First-principles data

the vapor-phase conversion of Ni(CH2CHCH2)2 and SiH3N(CH3)2 into Ni(CH2CHCH2)(N(CH3)2) and SiH3CH2CHCH2 via exchange of ligands was studied in transition-state theory with Eckart tunneling on PBE0-D3(BJ)//ωB97X-D3(BJ) (ωB97X-V for some structures) (remark: not checked against measurements; another path may be far faster), where its log10 of the bimolecular rate constant in cm³/(molecule·s) at 100 °C (high-pressure limit) equals -33.6, its log10 of the bimolecular rate constant in cm³/(molecule·s) at 200 °C (high-pressure limit) equals -29.9, its log10 of the bimolecular rate constant in cm³/(molecule·s) at 300 °C (high-pressure limit) equals -27.5 and its log10 of the bimolecular rate constant in cm³/(molecule·s) at 400 °C (high-pressure limit) equals -25.8. the metathesis reaction Ta(CH3)3I2 + Al(CH3)3 → Ta(CH3)4I + Al(CH3)2I in the gas phase was studied in transition-state theory with Eckart tunneling on ωB97M-V//ωB97X-D3(BJ) (remark: not checked against measurements; a lower saddle may exist; overstated, as the saddle lies below the reactants), where its log10 of the bimolecular rate constant in cm³/(molecule·s) at 100 °C (high-pressure limit) equals -14.3, its log10 of the bimolecular rate constant in cm³/(molecule·s) at 200 °C (high-pressure limit) equals -14.5, its log10 of the bimolecular rate constant in cm³/(molecule·s) at 300 °C (high-pressure limit) equals -14.5 and its log10 of the bimolecular rate constant in cm³/(molecule·s) at 400 °C (high-pressure limit) equals -14.5. Within transition-state theory with Eckart tunneling on ωB97M-V//ωB97X-D3(BJ), the gas-phase ligand exchange Ir(EtCp)(CO)2 + Al(CH3)3 → Ir(CH3)(CO)2 + Al(EtCp)(CH3)2 (remark: not checked against measurements) is found to have a log10 of the bimolecular rate constant in cm³/(molecule·s) at 100 °C (high-pressure limit) of -32.8, a log10 of the bimolecular rate constant in cm³/(molecule·s) at 200 °C (high-pressure limit) of -28.6, a log10 of the bimolecular rate constant in cm³/(molecule·s) at 300 °C (high-pressure limit) of -26.3 and a log10 of the bimolecular rate constant in cm³/(molecule·s) at 400 °C (high-pressure limit) of -24.7. Within transition-state theory with Eckart tunneling on ωB97M-V//ωB97X-D3(BJ), the gas-phase protolysis Pt(CH3O)(MeCp)(CH3)2 + CH3OH → Pt(CH3O)2(MeCp)(CH3) + CH4 (remark: this method missed its lab check on rates; part of the path wasn't followed, so the barrier may be higher) is found to have a log10 of the bimolecular rate constant in cm³/(molecule·s) at 100 °C (high-pressure limit) of -37.6, a log10 of the bimolecular rate constant in cm³/(molecule·s) at 200 °C (high-pressure limit) of -32.7, a log10 of the bimolecular rate constant in cm³/(molecule·s) at 300 °C (high-pressure limit) of -29.5 and a log10 of the bimolecular rate constant in cm³/(molecule·s) at 400 °C (high-pressure limit) of -27.3. the protonolysis reaction SnHCl(g) + H2(g) → SnH2(g) + HCl(g) was studied in transition-state theory with Eckart tunneling on ωB97M-V//ωB97X-D3(BJ) (remark: this method missed its lab check on rates), where its log10 of the bimolecular rate constant in cm³/(molecule·s) at 100 °C (high-pressure limit) equals -27.5, its log10 of the bimolecular rate constant in cm³/(molecule·s) at 200 °C (high-pressure limit) equals -24.1, its log10 of the bimolecular rate constant in cm³/(molecule·s) at 300 °C (high-pressure limit) equals -21.9 and its log10 of the bimolecular rate constant in cm³/(molecule·s) at 400 °C (high-pressure limit) equals -20.4. the homogeneous gas-phase reaction of CrO2Cl2 with SiH3N(CH3)2 producing CrO2(N(CH3)2)Cl with release of SiH3Cl was studied in transition-state theory with Eckart tunneling on PW6B95-D3(BJ)//ωB97X-D3(BJ) (remark: not checked against measurements), where its log10 of the bimolecular rate constant in cm³/(molecule·s) at 100 °C (high-pressure limit) equals -20.5, its log10 of the bimolecular rate constant in cm³/(molecule·s) at 200 °C (high-pressure limit) equals -19.6, its log10 of the bimolecular rate constant in cm³/(molecule·s) at 300 °C (high-pressure limit) equals -19.0 and its log10 of the bimolecular rate constant in cm³/(molecule·s) at 400 °C (high-pressure limit) equals -18.5. the gas-phase insertion SiH(N(CH3)2)3 + SiCl2 → CH3N(CH3)Si(N(CH3)2)(SiHCl2)N(CH3)CH3 was studied in transition-state theory with Eckart tunneling on r2SCAN-D4//ωB97X-D3(BJ) (remark: the same calculation in ωB97M-V missed its lab check on rates; may be far slower at low pressure), where its log10 of the bimolecular rate constant in cm³/(molecule·s) at 100 °C (high-pressure limit) equals -16.6, its log10 of the bimolecular rate constant in cm³/(molecule·s) at 200 °C (high-pressure limit) equals -16.3, its log10 of the bimolecular rate constant in cm³/(molecule·s) at 300 °C (high-pressure limit) equals -16.1 and its log10 of the bimolecular rate constant in cm³/(molecule·s) at 400 °C (high-pressure limit) equals -16.0. Within transition-state theory with Eckart tunneling on PBE0-D3(BJ)//ωB97X-D3(BJ), the protonolysis reaction WOCl4(g) + PH3(g) → WO(PH2)Cl3(g) + HCl(g) (remark: the same calculation in ωB97M-V missed its lab check on rates) is found to have a log10 of the bimolecular rate constant in cm³/(molecule·s) at 100 °C (high-pressure limit) of -21.5, a log10 of the bimolecular rate constant in cm³/(molecule·s) at 200 °C (high-pressure limit) of -19.8, a log10 of the bimolecular rate constant in cm³/(molecule·s) at 300 °C (high-pressure limit) of -18.6 and a log10 of the bimolecular rate constant in cm³/(molecule·s) at 400 °C (high-pressure limit) of -17.8. the protonolysis reaction AlH(CH3)2(g) + CH3CH2OH(g) → AlH(CH3CH2O)(CH3)(g) + CH4(g) was studied in transition-state theory with Eckart tunneling on ωB97M-V//ωB97X-D3(BJ) (remark: this method missed its lab check on rates; overstated, as the saddle lies below the reactants), where its log10 of the bimolecular rate constant in cm³/(molecule·s) at 100 °C (high-pressure limit) equals -12.4, its log10 of the bimolecular rate constant in cm³/(molecule·s) at 200 °C (high-pressure limit) equals -12.9, its log10 of the bimolecular rate constant in cm³/(molecule·s) at 300 °C (high-pressure limit) equals -13.2 and its log10 of the bimolecular rate constant in cm³/(molecule·s) at 400 °C (high-pressure limit) equals -13.4. Within transition-state theory with Eckart tunneling on PW6B95-D3(BJ)//ωB97X-D3(BJ) (ωB97X-V for some structures), the protonolysis reaction W(CH3O)Cl5(g) + CH3OH(g) → W(CH3O)2Cl4(g) + HCl(g) (remark: the same calculation in ωB97M-V missed its lab check on rates; part of the path wasn't followed, so the barrier may be higher) is found to have a log10 of the bimolecular rate constant in cm³/(molecule·s) at 100 °C (high-pressure limit) of -24.6, a log10 of the bimolecular rate constant in cm³/(molecule·s) at 200 °C (high-pressure limit) of -22.6, a log10 of the bimolecular rate constant in cm³/(molecule·s) at 300 °C (high-pressure limit) of -21.3 and a log10 of the bimolecular rate constant in cm³/(molecule·s) at 400 °C (high-pressure limit) of -20.3. the protonolysis reaction Al(CH3O)(CH3)2(g) + CH3OH(g) → Al(CH3O)2(CH3)(g) + CH4(g) was studied in transition-state theory with Eckart tunneling on ωB97M-V//ωB97X-D3(BJ) (remark: this method missed its lab check on rates; overstated, as the saddle lies below the reactants), where its log10 of the bimolecular rate constant in cm³/(molecule·s) at 100 °C (high-pressure limit) equals -13.1, its log10 of the bimolecular rate constant in cm³/(molecule·s) at 200 °C (high-pressure limit) equals -13.4, its log10 of the bimolecular rate constant in cm³/(molecule·s) at 300 °C (high-pressure limit) equals -13.5 and its log10 of the bimolecular rate constant in cm³/(molecule·s) at 400 °C (high-pressure limit) equals -13.6. the abstraction reaction RhH(CO)4 + O → Rh(CO)4 + OH in the gas phase was studied in transition-state theory with Eckart tunneling on r2SCAN-D4//ωB97X-D3(BJ) (remark: not checked against measurements; a lower saddle may exist; overstated, as the saddle lies below the reactants), where its log10 of the bimolecular rate constant in cm³/(molecule·s) at 100 °C (high-pressure limit) equals -9.7, its log10 of the bimolecular rate constant in cm³/(molecule·s) at 200 °C (high-pressure limit) equals -9.9, its log10 of the bimolecular rate constant in cm³/(molecule·s) at 300 °C (high-pressure limit) equals -10.1 and its log10 of the bimolecular rate constant in cm³/(molecule·s) at 400 °C (high-pressure limit) equals -10.2. the gas-phase silylation reaction Ti(CH3CH(CH3)O)4 + Si2H6 → Ti(CH3CH(CH3)O)3(SiH3) + SiH3OCH(CH3)2 was studied in transition-state theory with Eckart tunneling on ωB97M-V//ωB97X-D3(BJ) (remark: not checked against measurements), where its log10 of the bimolecular rate constant in cm³/(molecule·s) at 100 °C (high-pressure limit) equals -30.0, its log10 of the bimolecular rate constant in cm³/(molecule·s) at 200 °C (high-pressure limit) equals -27.0, its log10 of the bimolecular rate constant in cm³/(molecule·s) at 300 °C (high-pressure limit) equals -25.1 and its log10 of the bimolecular rate constant in cm³/(molecule·s) at 400 °C (high-pressure limit) equals -23.7. the protonolysis reaction SiF3OH(g) + H2O(g) → SiF2(OH)2(g) + HF(g) was studied in transition-state theory with Eckart tunneling on CCSD(T)//ωB97X-D3(BJ) (remark: the same calculation in ωB97M-V missed its lab check on rates), where its log10 of the bimolecular rate constant in cm³/(molecule·s) at 100 °C (high-pressure limit) equals -29.0, its log10 of the bimolecular rate constant in cm³/(molecule·s) at 200 °C (high-pressure limit) equals -25.9, its log10 of the bimolecular rate constant in cm³/(molecule·s) at 300 °C (high-pressure limit) equals -23.8 and its log10 of the bimolecular rate constant in cm³/(molecule·s) at 400 °C (high-pressure limit) equals -22.3. Within transition-state theory with Eckart tunneling on ωB97M-V//ωB97X-D3(BJ), the metathesis reaction TaI5 + SiCl4 → TaClI4 + SiCl3I in the gas phase (remark: not checked against measurements) is found to have a log10 of the bimolecular rate constant in cm³/(molecule·s) at 100 °C (high-pressure limit) of -29.0, a log10 of the bimolecular rate constant in cm³/(molecule·s) at 200 °C (high-pressure limit) of -26.1, a log10 of the bimolecular rate constant in cm³/(molecule·s) at 300 °C (high-pressure limit) of -24.2 and a log10 of the bimolecular rate constant in cm³/(molecule·s) at 400 °C (high-pressure limit) of -22.9. Within transition-state theory with Eckart tunneling on CCSD(T)//ωB97X-D3(BJ), the metathesis reaction SiH(OCH3)3 + AlH3 → SiH2(OCH3)2 + AlH2(CH3O) in the gas phase (remark: not checked against measurements; overstated, as the saddle lies below the reactants) is found to have a log10 of the bimolecular rate constant in cm³/(molecule·s) at 100 °C (high-pressure limit) of -9.9, a log10 of the bimolecular rate constant in cm³/(molecule·s) at 200 °C (high-pressure limit) of -10.7, a log10 of the bimolecular rate constant in cm³/(molecule·s) at 300 °C (high-pressure limit) of -11.3 and a log10 of the bimolecular rate constant in cm³/(molecule·s) at 400 °C (high-pressure limit) of -11.6.